Within DFT-r2SCAN, hcp-Ru STGB (10-11)[1-210] with Ge solute (1 solute atom per 0.66 nm²) (remark: not checked against measurements) is found to have a solute energy at the most stable free-surface site on either side of the fracture, relative to substitutional solution in bulk Ru (negative = segregates) of -2.10 eV.

Within DFT-r2SCAN, Al at the Ru(0001)/TiN(111) coincidence interface with Ti-terminated TiN (A = 1.01 nm² per solute, coincidence lattice of 16:13 surface meshes, azimuthal rotation 13.9°, TiN strained by 0.3% and 0.3%) (remark: not checked against measurements; an idealized interface, with no sites tried inside the TiN; the conductor would break within itself first) is found to have a solute free-surface segregation energy, Ru fracture surface vs bulk Ru substitutional site (negative if favourable) of -1.03 eV.